Simulation summary

MoReS4, sheet, +1.6% biaxial strain in its plane; DFT-PBE; mean distance to the nearest neighbour 2.397 Å; height between the outermost atoms 3.177 Å; shortest distance from Mo to its first shell of neighbours 2.406 Å; longest distance from Mo to its first shell of neighbours 2.471 Å
GST-225 (space group Cm, #8), +3% axial strain along [001] at fixed cross-section; DFT-r2SCAN; mean distance to the nearest neighbour 2.817 Å; shortest distance from Te to its first shell of neighbours 2.704 Å; longest distance from Te to its first shell of neighbours 3.524 Å
Mg₂ZnO₃ (space group P-3m1, #164), (0001) biaxial strain, ε∥ = +2.4%, ε⊥ = 0; DFT (LDA); mean distance to the nearest neighbour 2.117 Å; shortest distance from Mg to its first shell of neighbours 2.109 Å; longest distance from Mg to its first shell of neighbours 2.125 Å
Cu2InAlO4 (space group P-3m1), +3.6% uniaxial strain along [1-100], other dimensions held; DFT-PBE; mean distance to the nearest neighbour 1.925 Å; shortest distance from O to its first shell of neighbours 1.869 Å; longest distance from O to its first shell of neighbours 2.093 Å
Sb₂AlP₃ (space group Cc, #9), fixed In₂AlP₃ cell; DFT-PBEsol; mean distance to the nearest neighbour 2.454 Å; mean distance from the Sb site to its 4 nearest neighbours 2.690 Å
GeBiSbTe₄, 2D form, uniaxial strain εyy = -1%, y in-plane and ⊥ shortest lattice vector; DFT-PBE; mean distance to the nearest neighbour 2.995 Å; height between the outermost atoms 11.26 Å; shortest distance from Te to its first shell of neighbours 2.830 Å; longest distance from Te to its first shell of neighbours 3.309 Å; transverse strain in the plane 0.261 %
C49-titanium disilicide, +2% axial strain along [010] at fixed cross-section; DFT-PBE; mean distance to the nearest neighbour 2.508 Å; shortest distance from Ti to its first shell of neighbours 2.598 Å; longest distance from Ti to its first shell of neighbours 2.861 Å
MgCd₂ZnO₄ (space group Pm, #6), strained +1.8% in shear between [100] and [010]; DFT-r2SCAN; mean distance to the nearest neighbour 2.025 Å; shortest distance from Mg to its first shell of neighbours 1.955 Å; longest distance from Mg to its first shell of neighbours 1.990 Å
Si6C5Ge (space group Cm), +4.5% shear strain between [100] and [010]; DFT-PBE; mean distance to the nearest neighbour 1.930 Å; shortest distance from Si to its first shell of neighbours 1.859 Å; longest distance from Si to its first shell of neighbours 2.030 Å
Sn₃STe₂ (space group I4/mmm, #139), fixed Ge₃STe₂ cell; DFT-r2SCAN; mean distance to the nearest neighbour 2.802 Å; mean distance from the Sn site to its 6 nearest neighbours 2.908 Å
xifengite (Fe₅Si₃), (0001) biaxial strain, ε∥ = +2%, ε⊥ = 0; DFT-PBE; mean distance to the nearest neighbour 2.351 Å; shortest distance from Fe to its first shell of neighbours 2.340 Å; longest distance from Fe to its first shell of neighbours 2.898 Å
TaW₃Mo₃ (space group Cm, #8), (001) biaxial strain, ε∥ = +1%, ε⊥ = 0; DFT-PBE; mean distance to the nearest neighbour 2.751 Å; shortest distance from Mo to its first shell of neighbours 2.739 Å; longest distance from Mo to its first shell of neighbours 3.272 Å
wolframite-type indium orthotantalate, fixed YTaO₄ cell; DFT-r2SCAN; mean distance to the nearest neighbour 1.982 Å; mean distance from the In site to its 8 nearest neighbours 2.425 Å
InCr₂FeO₄I₄, 2D form; DFT-PBE (remark: not the ground state); mean distance to the nearest neighbour 2.280 Å; height between the outermost atoms 5.935 Å; lattice constant a 3.923 Å; lattice constant b 7.245 Å; mean distance from the I site to its 2 nearest neighbours 2.769 Å
lanthanum lutetium oxide (space group P3m1, #156), -1.6% uniaxial deformation along [0001]; DFT-PBE (remark: doubtful); mean distance to the nearest neighbour 2.275 Å; shortest distance from O to its first shell of neighbours 2.129 Å
SnSi₂ (space group Imma, #74), fixed GeSi₂ cell; DFT-PBEsol; mean distance to the nearest neighbour 2.331 Å; mean distance from the Sn site to its 4 nearest neighbours 2.532 Å